DFT results

1. Au (111)/CaO (100): r2SCAN+rVV10 shortest distance across 3.06 Å, interface dipole 1.63 eV
2. MgS (100)/MgTe2 (100) heterojunction: r2SCAN+rVV10 with HSE06 band edges valence offset (film less substrate) -0.484 eV, conduction offset (film less substrate) 1.61 eV
3. SrCdAsF (P4/nmm): r2SCAN+rVV10 shear modulus 31 GPa, Young's modulus 79 GPa
4. Fm-3m ScS(100) on F-43m AlSb(110): r2SCAN+rVV10 (remark: this method failed a lab check: work of separation) work of separation 0.680 J/m²